Rb2In2As2O (C2/m); r2SCAN meta-GGA; average volume per atom 27.8 A^3/atom
TaSnS4 (P2_1/m); rVV10; average volume per atom 22.0 A^3/atom
Sc5Pt4Sn (P4/mmm); PET-OMat-S (machine-learned potential); average volume per atom 19.1 A^3/atom
Sr3Al3Ge2NbO14 (P321); DFT-LDA; average volume per atom 12.6 A^3/atom
TaNb2HfO8 (Pmmm); GGA-PBEsol; average volume per atom 11.9 A^3/atom
MgZn2Al2 (I4/mmm); PET-MAD-S 1.6 (machine-learned potential); average volume per atom 17.5 A^3/atom
AuCu2 (I4_1/amd); GGA-PBEsol; average volume per atom 13.3 A^3/atom
Rb2LiRhBr6 (P-3m1); GGA-PBEsol; average volume per atom 29.3 A^3/atom
Ca6SnSiO2 (Fm-3m); AM05; average volume per atom 21.2 A^3/atom
La4BiP2Te (P2/m); PET-OMAD-S (machine-learned potential); average volume per atom 30.3 A^3/atom
Ca2MgPAs (Cmc2_1); PET-MAD-S 1.6 (machine-learned potential); average volume per atom 24.4 A^3/atom
ZrPbO4 (I4_1/a); r2SCAN meta-GGA; average volume per atom 12.2 A^3/atom
CdHg2STe2 (Cmc2_1); HSE06 hybrid DFT; average volume per atom 31.8 A^3/atom
Fe3Co2 (I4/mmm); EAM (force field); average volume per atom 11.4 A^3/atom
lithium aluminum disulfide (LiAlS2) (I-42d); PET-MAD-S 1.6 (machine-learned potential); average volume per atom 19.9 A^3/atom
YBiS (P4/nmm); HSE06 hybrid DFT; average volume per atom 25.3 A^3/atom